{"compound": "clean Co(0001)", "system": "Br atom (bonded to Hf, and to 3 Co of the surface; one of 2 alike) of intact adsorbed HfBr4, 1.19 nm⁻² coverage", "method": "r2SCAN ΔSCF on r2SCAN+rVV10 geometries", "remark": "not checked against measurements", "Br 3d5/2 binding energy shift relative to Br bonded to Hf in gas-phase HfBr4 (work function of the adsorbate-free surface added) [eV]": -1.74, "Br 3d5/2 BE shift, initial-state part (adsorbate-free surface WF added, reference: Br bonded to Hf in gas-phase HfBr4) [eV]": 0.83, "Br 3d5/2 BE shift due to final-state effects, referenced to Br bound to Hf in HfBr4 vapor (WF of the adsorbate-free surface added to the BE) [eV]": -2.57}
{"compound": "AbBcBbA BcCaCcB-stacked bilayer MoSi2N4 with parallel layer orientation", "system": "-2% in-plane biaxial strain, sites labeled bottom to top, uppercase for anions and lowercase for cations", "method": "r2SCAN+rVV10", "remark": "not checked against measurements", "van der Waals gap (distance between facing atomic planes) [Å]": 2.999, "electrostatic potential step Δφ across the slab (vacuum above minus below) [mV]": 103.0, "interlayer shear phonon frequency with the layers treated as rigid [cm^-1]": 17.2, "interlayer breathing mode of rigid layers [cm^-1]": 33.4, "electrostatic potential offset Δφ of the upper layer relative to the lower (averaged over atomic positions) [mV]": 100.1, "interlayer electron transfer (bottom to top) [×10¹² cm⁻²]": -2.04}